{"formula": "Ra₂InNbO₆ (radium indium niobium oxide)", "sg": "No. 225", "xc": "DFT (r2SCAN)", "calculated minimum direct band gap with spin-orbit coupling [eV]": 4.02}
{"formula": "TlCuScSe₃ (thallium copper scandium selenide)", "sg": "No. 11", "xc": "r2SCAN+rVV10", "ħω_p [eV]": 2.09, "r.m.s. Fermi speed [×10⁵ m/s]": 3.02, "product of resistivity and mean free path [×10⁻¹⁶ Ω m²]": 36.2, "lowest plasma frequency ωp [eV]": 1.21, "maximum plasma frequency [eV]": 2.81, "best-axis ρλ [×10⁻¹⁶ Ω m²]": 20.1}
{"formula": "Nb₂Ru₅GeB₂", "sg": "No. 127", "xc": "DFT (r2SCAN)", "principal component of the electric field gradient at the niobium site [×10²¹ V/m²]": 6.61, "ηQ(Nb)": 0.53, "Nb quadrupolar coupling constant CQ (absolute value) [MHz]": 51.2, "position of the highest-frequency peak in the niobium NQR spectrum [MHz]": 8.33, "principal component of the electric field gradient at the germanium site [×10²¹ V/m²]": 6.80, "ηQ(Ge)": 0.00}
{"formula": "Rh-Al compound RhAl₇", "sg": "No. 225", "xc": "DFT (r2SCAN)", "11 component of the elastic stiffness tensor in Voigt notation [GPa]": 221, "12 component of the elastic stiffness tensor in Voigt notation [GPa]": 69.7, "44 component of the elastic stiffness tensor in Voigt notation [GPa]": 31.2}